First-principles data

Calculations on an O atom (neighbours Ga at 1.82 Å (which has 4 O), Ga at 1.87 Å (4 O), Ga at 2.00 Å (4 O); 2.22 Å from the defect) at an O vacancy (charge +1; the missing O was bonded to 2 Ga and 1 Zn; nearest metals Ga at 1.8 Å, Ga at 2.1 Å, Zn at 2.4 Å, Ga at 2.8 Å and Ga at 3.2 Å) in amorphous ternary oxide containing gallium and zinc in a mole ratio of 5 to 1 with DFT (r2SCAN) (remark: not checked against measurements; a learned potential made the glass; this form is never the stable one in HSE06) yield a ¹⁷O a$_{iso}$ of -103 MHz, a ¹⁷O hyperfine coupling A$_{xx}$ (smallest-magnitude principal value) of -92.0 MHz, a ¹⁷O hyperfine tensor eigenvalue of second-largest magnitude of -92.0 MHz and a ¹⁷O hyperfine tensor eigenvalue of greatest magnitude of -126 MHz.
Calculations on the gas-phase EI fragmentation pathway CHF$_2$Br + e⁻ → CHFBr + F⁺ + 2e⁻ with r2SCAN-D4//ωB97X-D3(BJ) yield a thermodynamic energy threshold E$_{thr}$ at 0 K of 22.42 eV.